{"compound": "Mg₄In₃Bi₄", "space_group": "Immm", "method": "r²SCAN+rVV10", "volume-specific absorption cross-section σ_abs/V of a small sphere in H₂O (400–700 nm) [μm²/μm³]": 10, "volume-specific absorption cross-section σ_abs/V of a small sphere in H₂O (700–1350 nm) [μm²/μm³]": 3.4}
{"compound": "La₆Si₂AsTe₃", "space_group": "C2/m", "method": "r²SCAN+rVV10", "wavelength of the reflectance dip [nm]": 630, "reflectance at the local minimum of the reflection spectrum [%]": 28}